Within DFT-r2SCAN, H at an interstitial site adjacent to a W atom occupying a Hf lattice site in ordered Hf0.5Zr0.5O2 (Pc) (total magnetization (μB): 1 for q = +2, 2 for q = +1, metastable minimum for q = +2) (remark: the pair isn't bound at some charges) is found to have a mass-weighted displacement ΔQ between charge states +2 and +1 of 1.28 amu^½ Å and a maximum atomic displacement between charge states +2 and +1 of 0.09 angstrom.

Within DFT-HSE06, a single arsenic vacancy near the interface of fully strained Al0.25Ga0.75As on (001)-oriented GaAs (5.0 Å deep in Al0.25Ga0.75As from interface 1, site coordinated by 1 Al and 3 Ga) (remark: one site in one model; the defect moves or rebonds away from this site; includes a wider rearrangement of the stack; not converged with the cell's size; this method missed its lab check; includes rebonding) is found to have a mass-weighted displacement ΔQ between charge states -1 and -3 of 39.4 amu^½ Å.

A Ru atom occupying a Sn lattice site in rutile tin dioxide (P4_2/mnm) (net spin moment: 3 μB for charge +1, 2 μB for charge 0) was studied in HISS, where its mass-weighted displacement ΔQ between charge states +1 and 0 equals 1.45 amu^½ Å and its maximum atomic displacement between charge states +1 and 0 equals 0.07 angstrom.

Within DFT-r2SCAN, B on Si's site next to Ge on Si's site in alpha-quartz SiO2 (P3221) (net spin 1 μB at charge 0 and 0 μB at charge -1) is found to have a mass-weighted displacement ΔQ between charge states 0 and -1 of 4.10 amu^½ Å and a maximum atomic displacement between charge states 0 and -1 of 0.56 angstrom.

Within DFT-HSE06, an H interstitial near the HfO2/GaN(0001) interface (HfO2 on N-face GaN(000-1), interface 2, 2.4 Å deep in the GaN, 1 N neighbours for q = +1, 3 Ga for q = -1) (remark: one site in one model; one charge is only metastable; its depth differs with its charge; this method missed its lab check; includes rebonding) is found to have a mass-weighted displacement ΔQ between charge states +1 and -1 of 9.0 amu^½ Å.

Within DD-r2SCAN, Sn on C's site next to interstitial H in C (Fd-3m) (net spin 1 μB at charge 0 and 0 μB at charge -1) (remark: the pair isn't bound at some charges) is found to have a mass-weighted displacement ΔQ between charge states 0 and -1 of 0.85 amu^½ Å and a maximum atomic displacement between charge states 0 and -1 of 0.21 angstrom.

A Ga monovacancy adjacent to a P atom occupying a N lattice site in α-gallium nitride (net spin moment: 1 μB for charge -2, 0 μB for charge -3) was studied in DD-r2SCAN (remark: the same atoms are lower as another defect), where its mass-weighted displacement ΔQ between charge states -2 and -3 equals 1.75 amu^½ Å and its maximum atomic displacement between charge states -2 and -3 equals 0.17 angstrom.

Within DFT-HSE06, an In vacancy near where Al2O3 meets the cation-terminated (001) face of In0.5Ga0.5As (3.3 Å into the In0.5Ga0.5As from interface 2, the lower cation-terminated (001) face of In0.5Ga0.5As against Al2O3, at a site bonded to 4 As) (remark: one site in one model; one charge is only metastable; the defect moves or rebonds away from this site; not converged with the cell's size; this method missed its lab check; includes rebonding) is found to have a mass-weighted displacement ΔQ between charge states +3 and +2 of 17.0 amu^½ Å.

Within HISS, a Hf atom occupying an Al lattice site in wurtzite aluminum nitride (P6_3mc) (net spin moment: 1 μB for charge 0, 2 μB for charge -1) (remark: the spin is unsure) is found to have a mass-weighted displacement ΔQ between charge states 0 and -1 of 2.38 amu^½ Å and a maximum atomic displacement between charge states 0 and -1 of 0.15 angstrom.

the oxygen vacancy near the interface between Al2O3 and In-terminated InP(001) (0.1 Å into the amorphous Al2O3 from interface 1, the upper cation-terminated (001) face of InP against Al2O3, at a site bonded to 1 Al + 2 In) was studied in DFT-HSE06 (remark: one site in one model; includes a wider rearrangement of the stack; not converged with the cell's size; a lower structure may be missing; this method missed its lab check; includes rebonding), where its mass-weighted displacement ΔQ between charge states +2 and 0 equals 17.1 amu^½ Å.

an Al vacancy near the interface of SiO2 on polar Al0.25Ga0.75N surfaces (IF 1, metal-face (0001) Al0.25Ga0.75N against SiO2, depth 5.9 Å in Al0.25Ga0.75N, NN: 4 N) was studied in DFT-HSE06 (remark: one site in one model; the defect moves or rebonds away from this site; not converged with the cell's size; an unsure charge correction; a broken-symmetry spin state; this method missed its lab check; includes rebonding), where its mass-weighted displacement ΔQ between charge states +3 and 0 equals 12.5 amu^½ Å.

A N atom occupying an O lattice site in rock-salt magnesium oxide (net spin moment: 1 μB for charge +2, 2 μB for charge +1) was studied in DFT-HSE06 (remark: one charge is never the lowest (negative U)), where its mass-weighted displacement ΔQ between charge states +2 and +1 equals 4.81 amu^½ Å and its maximum atomic displacement between charge states +2 and +1 equals 0.76 angstrom.

Within DD-r2SCAN, Be on Zr's site in monoclinic ZrO2 (P21/c) (net spin 1 μB at charge -1 and 0 μB at charge -2) (remark: it has rearranged away from the named sites; one charge is never the lowest (negative U)) is found to have a mass-weighted displacement ΔQ between charge states -1 and -2 of 2.51 amu^½ Å and a maximum atomic displacement between charge states -1 and -2 of 0.21 angstrom.

A Sn atom occupying an In lattice site adjacent to a N atom occupying an O lattice site in IGZO (P2/m) (ordered cation arrangement, In site coordinated by 6 O (mean bond 2.19 Å), O site coordinated by 1 Ga + 3 In (mean bond 2.15 Å), magnetization 1 μB in the +3 charge state and 2 μB in the +2 charge state, metastable geometry in the +2 charge state) was studied in HISS (remark: it has rearranged away from the named sites; one charge is never the lowest (negative U); the pair isn't bound at some charges), where its mass-weighted displacement ΔQ between charge states +3 and +2 equals 7.19 amu^½ Å and its maximum atomic displacement between charge states +3 and +2 equals 0.61 angstrom.

Within DFT-HSE06, near-interface O interstitial in HfSiO4/Si(001) (0.5 Å into the Si from interface 2, lower (001) face of Si against HfSiO4, bonded to 3 Si at charge +2 and to 2 Si at charge -2) (remark: one site in one model; a metastable level; its rebonding leaves an atom further out short of a bond; this method missed its lab check) is found to have a mass-weighted displacement ΔQ between charge states -1 and -2 of 1.8 amu^½ Å.

Within DFT-r2SCAN, a vacancy of Y in cubic Y2O3 (Ia-3) (on the Y site with 6 O neighbours at a mean 2.28 Å, net spin 0 μB at charge -1 and 1 μB at charge -2, in a metastable form at charge -1) (remark: one charge is never the lowest (negative U); a lower electronic state was found) is found to have a mass-weighted displacement ΔQ between charge states -1 and -2 of 1.95 amu^½ Å and a maximum atomic displacement between charge states -1 and -2 of 0.10 angstrom.

Ni on Ti's site in tetragonal SrTiO3 (I4/mcm) (net spin 1 μB at charge -1 and 2 μB at charge -2) was studied in DFT-HSE06 (remark: one charge is never the lowest (negative U); depends on the cell's size; may include a distortion of the host itself), where its mass-weighted displacement ΔQ between charge states -1 and -2 equals 2.23 amu^½ Å and its maximum atomic displacement between charge states -1 and -2 equals 0.15 angstrom.

Within DFT-HSE06, a B-vacancy complex in diamond-cubic germanium (net spin moment: 1 μB for charge 0, 0 μB for charge -1) (remark: the spin is unsure; the pair isn't bound at some charges) is found to have a mass-weighted displacement ΔQ between charge states 0 and -1 of 3.05 amu^½ Å and a maximum atomic displacement between charge states 0 and -1 of 0.21 angstrom.

Interstitial Pt in alpha-Al2O3 (R-3c) (net spin 1 μB at charge +3 and 0 μB at charge +2) was studied in DD-r2SCAN (remark: the same atoms are lower as another defect), where its mass-weighted displacement ΔQ between charge states +3 and +2 equals 2.07 amu^½ Å and its maximum atomic displacement between charge states +3 and +2 equals 0.20 angstrom.

Within HISS, a Te atom occupying an O lattice site in bixbyite indium oxide (Ia-3) (net spin moment: 1 μB for charge +1, 0 μB for charge 0) (remark: one charge is never the lowest (negative U)) is found to have a mass-weighted displacement ΔQ between charge states +1 and 0 of 6.36 amu^½ Å and a maximum atomic displacement between charge states +1 and 0 of 0.41 angstrom.

Within DD-r2SCAN, an As atom occupying a Zn lattice site in wurtzite zinc oxide (P6_3mc) (net spin moment: 0 μB for charge +3, 1 μB for charge +2) (remark: one charge is never the lowest (negative U)) is found to have a mass-weighted displacement ΔQ between charge states +3 and +2 of 2.70 amu^½ Å and a maximum atomic displacement between charge states +3 and +2 of 0.22 angstrom.

Within HISS, interstitial Si adjacent to Sb on a lattice site in diamond cubic silicon (Fd-3m) (net moment 0 μB in the +1 state and 1 μB in the 0 state, metastable atomic configuration in the +1 and 0 states) is found to have a mass-weighted displacement ΔQ between charge states +1 and 0 of 1.16 amu^½ Å and a maximum atomic displacement between charge states +1 and 0 of 0.09 angstrom.

near-interface H interstitial in Si3N4/Si(111) (d = 1.3 Å from interface 2 into a-Si3N4, bonding: 1 N (q = +1), 1 N (q = -1)) was studied in DFT-HSE06 (remark: one site in one model; its rebonding leaves an atom further out short of a bond; the H stays a proton, with its electrons on the stack's own atoms; not converged with the cell's size; this method missed its lab check), where its mass-weighted displacement ΔQ between charge states 0 and -1 equals 2.2 amu^½ Å.

Within DFT-r2SCAN, Ca on Hf's site next to interstitial H in monoclinic HfO2 (P21/c) (net spin 1 μB at charge -2 and 0 μB at charge -3, in a metastable form at charge -2) (remark: one charge is never the lowest (negative U); the pair isn't bound at some charges) is found to have a mass-weighted displacement ΔQ between charge states -2 and -3 of 4.20 amu^½ Å and a maximum atomic displacement between charge states -2 and -3 of 0.53 angstrom.

Within DFT-HSE06, V_O near the a-La2O3/a-SiO2 interface (d = 0.1 Å from interface 2 into a-SiO2, first shell 2 La / 1 Si) (remark: one site in one model; a nearby site is lower; a lower state of another sort isn't counted; includes a wider rearrangement of the stack; not converged with the cell's size; this method missed its lab check; includes rebonding) is found to have a mass-weighted displacement ΔQ between charge states +2 and 0 of 34.2 amu^½ Å.

an O vacancy near the interface of amorphous Al2O3 on monolayer WSe2 (2.1 Å into the amorphous Al2O3 from interface 2, at a site bonded to 3 Al) was studied in HSE06+D3(BJ) (remark: one site in one model; not converged with the cell's size; a lower structure may be missing; this method missed its lab check; includes rebonding), where its mass-weighted displacement ΔQ between charge states +2 and 0 equals 11.8 amu^½ Å.

A Fe atom occupying a B lattice site in c-boron nitride (net spin moment: 5 μB for charge 0, 4 μB for charge -1) was studied in DD-r2SCAN, where its mass-weighted displacement ΔQ between charge states 0 and -1 equals 0.37 amu^½ Å and its maximum atomic displacement between charge states 0 and -1 equals 0.03 angstrom.

Within DFT-r2SCAN, an O monovacancy adjacent to a S atom occupying an O lattice site in β-gallium oxide (C2/m) (3-fold Ga-coordinated O site (mean distance 1.91 Å) and 3-fold Ga-coordinated O site (mean distance 1.91 Å), total magnetic moment 1 μB for q = +1 and 0 μB for q = 0, metastable configuration for q = 0) (remark: one charge is never the lowest (negative U)) is found to have a mass-weighted displacement ΔQ between charge states +1 and 0 of 4.99 amu^½ Å and a maximum atomic displacement between charge states +1 and 0 of 0.49 angstrom.

Within DFT-HSE06, interstitial hydrogen near the 4H-SiC(1-100)/SiO2 interface (5.6 Å into the 4H-SiC from interface 2, bonded to 1 C at charge +1, bonded to 4 Si at charge -1) (remark: one site in one model; this method missed its lab check; includes rebonding) is found to have a mass-weighted displacement ΔQ between charge states +1 and -1 of 4.6 amu^½ Å.

A Tc atom occupying a Ti lattice site in rutile (titanium dioxide) (net spin moment: 0 μB for charge +3, 1 μB for charge +2) was studied in DFT-r2SCAN (remark: depends on the cell's size), where its mass-weighted displacement ΔQ between charge states +3 and +2 equals 1.35 amu^½ Å and its maximum atomic displacement between charge states +3 and +2 equals 0.09 angstrom.

A Cu atom occupying a Ga lattice site in CuAu-type In0.5Ga0.5As (net spin moment: 1 μB for charge -1, 0 μB for charge -2) was studied in DFT-r2SCAN (remark: one charge would lose its carrier to a band), where its mass-weighted displacement ΔQ between charge states -1 and -2 equals 1.90 amu^½ Å and its maximum atomic displacement between charge states -1 and -2 equals 0.06 angstrom.

H at an interstitial site adjacent to a Si monovacancy in 4H-silicon carbide (at a hexagonal (h) Si lattice site, total spin moment 2 μB in the -1 charge state and 1 μB in the -2 charge state, a metastable rather than ground state in the -2 charge state) was studied in DFT-r2SCAN (remark: the spin is unsure), where its mass-weighted displacement ΔQ between charge states -1 and -2 equals 0.76 amu^½ Å and its maximum atomic displacement between charge states -1 and -2 equals 0.06 angstrom.